Calculated properties

| Crystal | Case | Theory | Remark | Activation energy from the adsorbed state [eV] | Transition-state energy vs. reactants at infinite separation [eV] | Energy barrier of the back reaction from the adsorbed products [eV] |
|---|---|---|---|---|---|---|
| a-SiO2 with 4.1 OH/nm² | etch step (*O)2Si(OH)2 + HF(g) + H2O(g) → (*O)SiF(OH)2 + *OH + H2O(g) (HF breaking the Si-O back bond, with H2O as the proton's relay), Si site with initial Si–O bond lengths of 1.60, 1.63, 1.64 and 1.64 Å, cell area 1.45 nm² | r²SCAN+rVV10 | this method missed its lab check on barriers; one patch of a glass that a learned potential made; one site of one small amorphous model; the surface is metastable, as it has a lower form | 0.75 | -0.66 | 0.58 |